When one CO2 molecule in glassy GeSe2 (at one cell's bottleneck, centred 2.62 Å from the nearest atom of the undisturbed glass, closest contact O to Se 2.85 Å, at the transition state) is calculated with r2SCAN+rVV10 (remark: a learned potential made the glass; the top is approximate, as no saddle converged), the guest harm. vib. freq. (7th highest, glass fixed) is 90 1/cm and the guest harm. vib. freq. (8th highest, glass fixed) is 60 1/cm. When a C atom (bonded to 2 H, N and C) of intact adsorbed HNEtMe on (111) surface of iridium with 25% of its fcc hollows occupied by oxygen in a 2×2 superstructure (coverage 0.98 per nm²) is calculated with PBEsol ΔSCF on r2SCAN+rVV10 geometries (remark: its lab check passed, but had no case like this), the E_B(C 1s) (E_F = 0, calibrated to one experimental line) is 285.21 eV. We ran HSE06 on an O vacancy next to 2 substitutional N on 2 neighboring O sites, near the interface of amorphous SiO2 on amorphous InGaZnO4 (6.4 Å into the amorphous InGaZnO4 from interface 1) (remark: one site in one model; a metastable level; the glass itself may hold the carrier; a nearby site is lower; a lower state of another sort isn't counted; includes a wider rearrangement of the stack; an unsure charge correction; this method missed its lab check) and found that its +4/+3 CTL referenced to the VBM of amorphous InGaZnO4 is 0.98 eV. When solid Fe(C14H15)(C5Me5) (C14H15 has SMILES Cc1c2c(c(C)[c-]3cccc13)CCC2) (molecular crystal, space group P-1, 2 formula units per primitive cell) is calculated with PBE0-D4//rev-vdW-DF2 (remark: the same calculation in rev-vdW-DF2 missed its lab check on differences between like compounds), the ΔE_sub (static, no vibrations) is 116.0 kJ/mol, the solid-to-gas enthalpy change at 298 K is 111.4 kJ/mol and the D4 term of the sublimation energy excluding zero-point and thermal effects is 135.9 kJ/mol. When the ligand-exchange pathway from SnCl2 + SiH2Cl2 to SnHCl + SiHCl3 in the gas phase is calculated with PBE0-D3(BJ)//ωB97X-D3(BJ) (remark: not checked against measurements), the Δ_rH(298 K) is 55.7 kJ/mol. When an O atom (bonded to 1 Ga and 3 Zn; 3.18 Å from the defect) at interstitial H (charge -1; as H on metal; nearest metals Zn at 1.6 Å, Zn at 1.7 Å, Ga at 3.3 Å, Zn at 3.4 Å and Zn at 3.5 Å) in amorphous Ga-Zn oxide (Ga:Zn = 1:5) is calculated with r2SCAN (remark: not checked against measurements; a learned potential made the glass; usually not the lowest form at this charge; includes a lasting rearrangement of the glass; without the cell's charged background, about 0.2 eV higher per unit of positive charge; with the core hole its sign may differ), the O 1s XPS binding energy shift (initial-state approximation) referenced to the mean of all O sites in the defect-free film is 0.40 eV and the initial-state O 1s core-level shift (CLS) from the same atom's binding energy in the pristine structure is -0.39 eV. We ran r2SCAN on HSE06 geometries on a Ta–Ba defect pair (Ta_Hf–Ba_Hf) in m-HfO2 (charge -2, spin 1/2, about C1 symmetry) and found that its N↑ − N↓ summed over all Ba atoms is 0.00 electrons, its N↑ − N↓ summed over all Hf atoms is 0.11 electrons, its N↑ − N↓ summed over all O atoms is 0.26 electrons and its N↑ − N↓ summed over all Ta atoms is 0.63 electrons. When an H atom (neighbours Zn at 1.60 Å (which has 3 O), In at 1.83 Å (4 O); nearest O at 2.29 and 2.50 Å) at an O vacancy with one H 2.9 Å away (charge -1; as H on metal; the missing O was bonded to 3 In and 1 Zn; the metals nearest to the vacant site are In at 1.9 Å, In at 2.1 Å, Zn at 2.2 Å, In at 2.2 Å and In at 3.6 Å) in amorphous multicomponent oxide with In, Ga and Zn cations in a mole ratio of 4:1:1 is calculated with LAK on r2SCAN geometries (remark: such values missed their lab check, which had only other elements; a learned potential made the glass; it may ionize in a larger cell; metals trap two of the electrons, and in HSE06 such forms are almost never as stable as charge +1), the ²H NMR quadrupolar coupling parameter C_Q is 0.065 MHz and the quadrupolar asymmetry parameter η_Q is 0.60. We ran r2SCAN+rVV10 with HSE06 band edges on Si on S's site in galena (PbS) (Fm-3m) (with the pure elements as reservoirs) (remark: not checked against measurements) and found that its formation energy with the Fermi level at midgap is 3.27 eV and its lowest-formation-energy charge state at midgap is -2 e. We ran r2SCAN on In2O3 (Ia-3) (bixbyite-type structure, in tension along [110], other stresses relaxed) and found that its lateral strain normal to both the tensile axis and [001] at 15% elongation is -3.9 %, its lateral strain normal to both the tensile axis and [001] at 16.2% elongation is -4.2 % and its lateral strain normal to both the tensile axis and [001] at 17.5% elongation is -4.5 %. When an Al–Al defect pair (Al_La–Al_La) in hexagonal La2O3 (P-3m1) (charge +1, spin 1/2, about C1 symmetry, nucleus: Al with 4 O at 1.77 to 1.86 Å and 1 Al at 2.65 Å, part of the defect, 5.96 Å from the atom with the most spin) is calculated with DD-PBE0 on HSE06 geometries, the ²⁷Al C_Q is 12.1 MHz and the spin density integrated over the atom's Voronoi cell is 0.000 electrons. We ran PBEsol on the band of the antisymmetric C-H stretch of CH3 bonded to C (2 modes per cell) at the reacting site after the step N-Hf(NH2)(NEtMe)2* + NH3 → N-Hf(NH2)2(NEtMe)* + HNEtMe (earlier: Hf(NEtMe)4 binds at N-H and loses NEtMe as HNEtMe, then NH3 replaces the grafted group's NEtMe with NH2, releasing HNEtMe) on β-Si3N4(0001) with 6.0 NH2 and 6.0 NH per nm² (1.5 nm² cell) (remark: the product may have lower forms) and found that its d_avg of the bonds involved in the stretching mode is 1.104 Å. We ran rev-vdW-DF2 on Ni(tmeda)Cl2 adsorbed on Ni/Si-terminated NiSi(111) precovered with 3.9 I per nm² (1.54 nm² cell, tmeda: tetramethylethylenediamine) (remark: this method missed its lab check on clean surfaces; it may split as it lands; it binds differently on the clean surface) and found that its change in E_ads with respect to the pristine surface (positive = less strongly bound) is 0.64 eV. When reconstructed α-cristobalite SiO2(101) bearing NH2, after substitution of 4.9 NH2/nm² by F (1.63 nm² cell) is calculated with HSE06//r2SCAN+rVV10 (remark: a rebuilt layer, which a real surface needn't reach; the surface is metastable, as it has a lower form), the vacuum level offset between the modified and unmodified surfaces (modified minus unmodified), referenced to the bulk-like region of the slab is 2.13 eV. We ran rev-vdW-DF2 on the band of the bend of SiH bonded to Ge and two Si (2 modes per cell) beside the reacting site before the step BH3(g) → BH2* + H* (at two bonded surface atoms (bare Ge and bare Ge)) on H-terminated Si(110) (apart from the reaction site) (1.3 nm² cell) and found that its harmonic band position averaged over modes with intensities as weights is 595 1/cm. We ran RPBE on a regular Si–O bond near the SiO2/4H-SiC interface on the polar faces, model 3 (0.2 Å into the amorphous SiO2 from interface 1, the Si face, (0001), of 4H-SiC against SiO2, total charge 0, reaction: Si-O + H2 → Si-H + H-O) (remark: one path at one site in one model; not checked against measurements) and found that its E_TS − E_IS is 1.93 eV, its reverse energy barrier is 1.91 eV and its reaction energy, ΔE is 0.02 eV. When P42/nmc-phase ZrO2 whose cation sites are 6.25% Nd and whose O sites are 1.56% vacant, the vacancies compensating the dopant (clamped to the polar phase's (001) plane at 0% biaxial strain, in its own lowest orientation, one quasi-random Zr30Nd2O63 cell) is calculated with PBEsol (remark: not checked against measurements), the min(a_pc, b_pc, c_pc) is 5.073 Å, the length of the middle pseudocubic axis is 5.102 Å and the largest pseudocubic lattice parameter is 5.279 Å. When the clean Au(100) surface after uptake of 11.9 I atoms/nm² (1.34 nm² cell) is calculated with rev-vdW-DF2//r2SCAN+rVV10 (remark: a lower structure may exist; a rebuilt layer, which a real surface needn't reach; r2SCAN+rVV10 missed its lab check on level shifts), the electron work function is 5.54 eV and the Δφ vs. the unmodified surface is 0.23 eV. When the reaction Hf(acac)2* + 2 F* → Hf vacancy + HfF2(acac)2(g) at a top Hf atom (originally bonded to 6 F; already out on the surface, 6.3 Å from its lattice site) on surface-fluorinated monoclinic HfO2(-111) (F coverage: 18.3 atoms/nm²) (in a rebuilt form of the surface, 1.31 nm² cell) is calculated with RPBE//r2SCAN+rVV10 (remark: not checked against measurements; the surface has many rebuilt forms, and lower ones may exist; the surface is metastable, as it has a lower form), the etch product desorption energy is 0.36 eV. When Os replacing one Pd atom in isolated 1L pentagonal PdSe2 is calculated with r2SCAN+rVV10, the q at E_F = E_VBM + E_g/2 is 0.00 e. When wurtzite CdSe (P63mc) with In on 1.39% of the Cd sites (2.4×10²⁰ cm⁻³) (periodic array of neutral dopants, at the undoped r2SCAN+rVV10 lattice, no spin-orbit coupling) is calculated with LAK on r2SCAN geometries (remark: not checked against measurements), the number of conduction-band electrons per donor is 1. We ran r2SCAN on V_O in a-In-Nb-O (In:Nb = 5:1) (remark: a learned potential made the glass; probably too shallow; leaves out levels buried in the valence band; some of its traps are shallow in r2SCAN, and may ionise in a larger cell) and found that its standard deviation among sites of the filled Kohn-Sham defect level, charge state 0 is 0.29 eV. When O vacancy with added N near the amorphous HfO2/amorphous In3GaZn2O8 interface (0.5 Å into the amorphous In3GaZn2O8 from interface 1) is calculated with r2SCAN (remark: one site in one model; a metastable level in HSE06; the glass itself may hold the carrier; the passivant doesn't stay bonded at the defect; the defect moves or rebonds away from this site; includes a wider rearrangement of the stack; its depth differs with its charge; the same calculation in HSE06 missed its lab check), the +4/+3 CTL referenced to the VBM of amorphous In3GaZn2O8 is 0.45 eV. When beryllium-doped HfO2 in the polar Pca2_1 phase, Be on 3.12% of cation sites with compensating V_O on 1.56% of O sites (clamped to the polar phase's (001) plane at 0% biaxial strain, in its own lowest orientation, one quasi-random Hf31BeO63 cell) is calculated with r2SCAN+rVV10 (remark: not checked against measurements), the min(a_pc, b_pc, c_pc) is 5.032 Å, the length of the middle pseudocubic axis is 5.033 Å and the largest pseudocubic lattice parameter is 5.232 Å. We ran r2SCAN+rVV10 on a shorted capacitor of wurtzite Al0.67Sc0.33N (0001) between Ti-ended TiN(111) electrodes (8 cation planes thick, ordered alloy with zigzag chains of the rarer cation, rock-salt TiN strained to fit the film, single domain, with Ga in place of all the outermost cations at its top interface, polarized away from the top interface) (remark: not checked against measurements; the electrode is strained by up to 5.6%; an interface reacted; carriers spilled into the film in r2SCAN+rVV10, so barriers and fields reflect a pinned band edge, not the interface) and found that its internal electric field along the film normal (positive along the polarization) is 14.9 MV/cm. We ran PBEsol on HSE06 geometries on Ga-site Ru in 3C-GaP (charge -1, spin 1, about C3v symmetry, nucleus: Ga with 4 P at 2.34 to 2.37 Å, 3.85 Å from the atom with the most spin, mean of 6 alike) (remark: the ground state is unsure; the isotropic part lacks core polarization) and found that its A_iso(⁶⁹Ga) is 74.4 MHz and its dipolar hyperfine coupling T(⁶⁹Ga) (A∥ = A_iso + 2T) is 2.43 MHz. We ran RPBE//r2SCAN+rVV10 on the reaction Cl(g) → Cl(surface) on O-precovered W(110) (θ_O = 0.5 ML, 2×1, threefold hollows) after Cl adsorption to a coverage of 3.5 nm⁻² (1.13 nm² cell) (remark: r2SCAN+rVV10 missed its lab check) and found that its avg. reaction energy, zero to current coverage is -3.10 eV. When a ferroelectric Pca2_1 ZrO2(001) film sandwiched between Ti-terminated TiN(111) electrodes under short-circuit conditions (8 cation planes thick, rock-salt TiN strained to fit the film, abrupt single-domain model, polarization counted from cubic fluorite, with 1/2 O removed and 1/2 F added for each outermost cation at its top interface) is calculated with RPBE on r2SCAN+rVV10 geometries (remark: not checked against measurements; a band edge is near the Fermi level in r2SCAN+rVV10, so carriers may spill into the film; electrons in the film probably pin an interface's barrier), the change in mean electron barrier of both interfaces on polarization reversal (P_up − P_down) is 0.25 eV. We ran PBEsol on r2SCAN geometries on La on Mo's site (0.6 Å outside the electrode's outer plane; nearest its centre are La at 0.0 Å, O at 2.3 Å and O at 2.4 Å) in a stack of metal-insulator-metal stack (amorphous Al2O3, Mo(110) electrodes, O excess of 6.2 atoms/nm²) (remark: atoms' shifts narrowly missed their lab check; one small model of the interface; the stack has a lower, rebuilt form) and found that its defect-induced initial-state O 1s CLS of a single atom at 2.3 Å from the centre of the defect is -0.35 eV, its defect-induced initial-state O 1s CLS of a single atom at 2.4 Å from the centre of the defect is -0.08 eV, its defect-induced initial-state O 1s CLS of a single atom at 2.5 Å from the centre of the defect is -0.13 eV, its defect-induced initial-state Mo 3d CLS of a single atom at 2.8 Å from the centre of the defect is -0.16 eV, its defect-induced Mo 3d BE shift without final-state effects (one atom 3.0 Å from the defect center, lower signed value of the 2 site types there) is -0.29 eV and its defect-induced chemical shift of the molybdenum 3d binding energy (initial state, one atom, higher-valued of 2 environments at 3.0 Å from the defect centre) is -0.13 eV. When B on C's site next to Mg on Si's site in 4H-SiC (P63mc) (in its lowest form at each charge) is calculated with DD-r2SCAN (remark: not checked against measurements), the V_rel (q = -2, E_F = VBM) is 12.6 Å^3, the relaxation volume of the defect with charge -2, electron chemical potential at the CBM is 11.6 Å^3, the dΔE_f/dε for (001) in-plane biaxial strain (positive in tension), q = -2, ε_F = 0 at the VBM is -370 meV/% and the first derivative of the defect formation energy with respect to tensile strain, [100] uniaxial stress, q = -2, Fermi level pinned at the top of the valence band is -147 meV/%. We ran PBEsol on r2SCAN+rVV10 geometries on a shorted capacitor of polar (Pca21) ZrO2 (001) between Mo(110) electrodes (8 cation planes thick, bcc Mo strained to fit the film, abrupt single-domain model, polarization counted from cubic fluorite, with 1/2 O added for each outermost cation at its top interface, at the top electrode) (remark: the same calculation in r2SCAN+rVV10 missed its lab check; includes any change in the interface's bonding) and found that its change in the interfacial barrier E_C − E_F on ferroelectric switching (P away from minus toward the electrode) is -0.11 eV. When a vacancy–Ca defect pair (v_Mg–Ca_Mg) in rock-salt MgO (in the lowest form on its migration path) is calculated with PBEsol (remark: not checked against measurements), the V_rel (q = -2, E_F = VBM) is 13.0 Å^3 and the relaxation volume of the defect with charge -2, electron chemical potential at the CBM is -6.5 Å^3.